{"formula": "gaseous Co(dmap)2", "case": "dmap: 1-dimethylamino-2-propoxo", "xc": "ωB97M(2)//PBE0-D3(BJ)", "energy of the quartet relative to the doublet [kJ/mol]": 68.4}
{"formula": "TiN(001)/m-HfO₂(010)/TiN(001) stack with 3.7 extra O atoms per nm²", "case": "added O atom (bonded to 2 Ti at 1.94 to 2.03 Å and 1 Hf at 1.99 Å; 1.7 Å into the monoclinic HfO2(010) from the electrode's outer plane) at interstitial O (1.7 Å into the monoclinic HfO2(010) from the electrode's outer plane) in a stack", "xc": "r2SCAN ΔSCF", "remark": "atoms' shifts narrowly missed their lab check; one small model of the interface; includes a wider rearrangement of the stack; the oxide's binding energies are probably too high", "core-level O 1s binding energy (from the Fermi level, calibrated to one measured line) [eV]": 530.01}
{"formula": "tungstenite (WS₂)", "sg": "P6₃/mmc, hexagonal", "case": "Si_{S} defect", "xc": "DD-RSH-CAM", "highest stable charge [e]": 0.00, "lowest stable charge [e]": -2}
{"formula": "gas-phase dissociation HfEtCl3⁻ → HfEtCl2 + Cl⁻", "xc": "ωB97M-V//ωB97X-D3(BJ)", "remark": "not checked against measurements", "dissociation energy at 0 K [eV]": 2.64}
{"formula": "CHCO(ads) → CHC(ads) + O(ads) on the Ru(101̄1) surface", "xc": "optB88-vdW//rev-vdW-DF2", "remark": "the same calculation in rev-vdW-DF2 missed its lab check", "activation barrier from the adsorbed reactant [eV]": 0.72}
{"formula": "Mo(110) surface, no adsorbates or surface termination groups", "case": "reaction MoF6 → MoF5* + F* (dissociative adsorption), 1.12 nm² cell", "xc": "RPBE//r2SCAN+rVV10", "remark": "not checked against measurements", "adsorption energy before reaction (negative if bound) [eV]": -1.41}
{"formula": "asymmetric 52.2° grain boundary (5 -11 3)/(-5 -9 7) (Σ31) in L12 Al3Sc", "xc": "r2SCAN + Landauer transport", "remark": "this method missed its lab check on pure metals' clean boundaries", "specific resistance [fΩ m²]": 1.91, "mean electron reflection probability (incident from the (5 -11 3) grain) [%]": 52.3, "mean electron reflection probability (incident from the (-5 -9 7) grain) [%]": 51.1, "Landauer conductance per area [×10¹⁵ S/m²]": 0.2713}
{"formula": "H⁺ fragment ion production via e⁻ + RuHF₃ → RuF₃ + H⁺ + 2e⁻ in the gas phase", "xc": "CCSD(T)//ωB97X-D3(BJ)", "remark": "not checked against measurements; a ground state's spin is unsure", "thermochemical threshold energy at 0 K [eV]": 15.92}